Simulation summary

We ran DFT-r2SCAN on Ra2SiSb4 [I-42d] and found that its bulk modulus is 33 GPa.